Calculated properties

[PET-OMat-S (machine-learned potential)] NbP2 [C2/m], -0.5% biaxial strain in the (001) plane: ΔE vs. the undeformed cell = 0.754 meV per atom, average in-plane stress (σ_xx + σ_yy)/2 (tensile > 0) = -1.394 GPa
[PET-OMat-S (machine-learned potential)] InBa₂O₃Br [P4/nmm], under biaxial strain of -2% in the (001) plane: ΔE vs. the undeformed cell = 6.238 meV per atom, average in-plane stress (σ_xx + σ_yy)/2 (tensile > 0) = -2.572 GPa
[DFT (PBEsol)] chalcopyrite-type CuPN₂, +2.4% uniaxial deformation along [001]: ΔE vs. the undeformed cell = 3.713 meV per atom, longitudinal stress in uniaxial tension (+) or compression (−) = 5.445 GPa
[DFT (PBEsol)] lithium nitride [Pm3̄m], uniaxial ε_[001] = +2%, ε_⊥ = 0: ΔE vs. the undeformed cell = 1.885 meV per atom, longitudinal stress in uniaxial tension (+) or compression (−) = 2.088 GPa
[DFT-LDA] Ge5SnS5Te [P3m1], -3.6% biaxial strain in the (0001) plane (remark: doubtful): ΔE vs. the undeformed cell = 8.652 meV per atom
[DFT (PBEsol)] NaAg3ZrSe4 [P-43m], -2% biaxial strain in the (111) plane: ΔE vs. the undeformed cell = 2.182 meV per atom, average in-plane stress (σ_xx + σ_yy)/2 (tensile > 0) = -0.643 GPa
[DFT-LDA] MgZn4SSe4 [I-4m2], +1% uniaxial strain along [001]: ΔE vs. the undeformed cell = 0.339 meV per atom, longitudinal stress in uniaxial tension (+) or compression (−) = 0.491 GPa
[DFT (PBEsol)] B1 yttrium nitride, +3.6% shear deformation between [001] and [110]: ΔE vs. the undeformed cell = 7.349 meV per atom, τ_shear = 4.584 GPa
[r²SCAN+D3(BJ)+SOC] BiSeBr [P63mc], +0.75% biaxial strain in the (0001) plane: ΔE vs. the undeformed cell = 0.693 meV per atom, average in-plane stress (σ_xx + σ_yy)/2 (tensile > 0) = 0.464 GPa
[r²SCAN+D3(BJ)-ATM] Cd₃Mg₂S₅ [Imm2], under biaxial strain of -1% in the (100) plane: ΔE vs. the undeformed cell = 1.366 meV per atom, average in-plane stress (σ_xx + σ_yy)/2 (tensile > 0) = -0.907 GPa
[MS0] cubic pyrochlore calcium pyrotantalate, uniaxial ε_[111] = -4.5%, ε_⊥ = 0: ΔE vs. the undeformed cell = 29.01 meV per atom, longitudinal stress in uniaxial tension (+) or compression (−) = -15.77 GPa
[DFT (PBEsol)] Zn₄MgSe₃Te₂ [R3m], under biaxial strain of +1% in the (0001) plane: ΔE vs. the undeformed cell = 1.595 meV per atom, average in-plane stress (σ_xx + σ_yy)/2 (tensile > 0) = 0.992 GPa
[SevenNet-0 (machine-learned potential)] rock-salt PbTe [Fm-3m], +2.4% uniaxial strain along [111]: ΔE vs. the undeformed cell = 2.144 meV per atom, longitudinal stress in uniaxial tension (+) or compression (−) = 0.826 GPa
[PET-OMAD-S (machine-learned potential)] ZnHgS2 [Pmn21], +1.5% biaxial strain in the (001) plane: ΔE vs. the undeformed cell = 2.618 meV per atom, average in-plane stress (σ_xx + σ_yy)/2 (tensile > 0) = 1.276 GPa
[DFT-LDA] hexagonal GaInO₃, -1.5% uniaxial deformation along [112̄0]: ΔE vs. the undeformed cell = 1.464 meV per atom, longitudinal stress in uniaxial tension (+) or compression (−) = -2.773 GPa
[MACE-MPA-0 (machine-learned potential)] AgNiY₂ [Amm2], +2.25% shear deformation between [001] and [100]: ΔE vs. the undeformed cell = 1.164 meV per atom, τ_shear = 0.732 GPa
[DFT (PBEsol)] Al₃Ga₂InSb₆ [P3m1], under biaxial strain of +2% in the (112̄0) plane: ΔE vs. the undeformed cell = 6.862 meV per atom, average in-plane stress (σ_xx + σ_yy)/2 (tensile > 0) = 1.863 GPa
[DFT (r2SCAN)] tin carbide [P3m1], under biaxial strain of +0.8% in the (0001) plane: ΔE vs. the undeformed cell = 2.141 meV per atom, average in-plane stress (σ_xx + σ_yy)/2 (tensile > 0) = 2.629 GPa
[PET-MAD-S 1.6 (machine-learned potential)] SnAg₄Sb [P4/mmm], ε_biax = +1.5% in the (110) plane, all other strains zero: ΔE vs. the undeformed cell = 4.757 meV per atom, average in-plane stress (σ_xx + σ_yy)/2 (tensile > 0) = 2.397 GPa
[DFT (PBEsol)] chalcopyrite cadmium germanium phosphide, uniaxial ε_[001] = -1.5%, ε_⊥ = 0: ΔE vs. the undeformed cell = 1.561 meV per atom, longitudinal stress in uniaxial tension (+) or compression (−) = -1.516 GPa
[AM05] ZrSi₂C₃ [Imm2], +3% uniaxial deformation along [010]: ΔE vs. the undeformed cell = 5.907 meV per atom, longitudinal stress in uniaxial tension (+) or compression (−) = 5.287 GPa
[PET-OMat-S (machine-learned potential)] vanadium diantimonide [I4/mcm], under biaxial strain of -3% in the (110) plane: ΔE vs. the undeformed cell = 24.23 meV per atom, average in-plane stress (σ_xx + σ_yy)/2 (tensile > 0) = -7.076 GPa
[r²SCAN+D4] GaAlAsSb [P3m1], -3.6% biaxial strain in the (0001) plane: ΔE vs. the undeformed cell = 34.36 meV per atom, average in-plane stress (σ_xx + σ_yy)/2 (tensile > 0) = -6.358 GPa
[DFT (r2SCAN)] CdHgZn2S4 [R3m], -4.5% uniaxial strain along [11-20], other dimensions held: ΔE vs. the undeformed cell = 14.33 meV per atom, longitudinal stress in uniaxial tension (+) or compression (−) = -4.606 GPa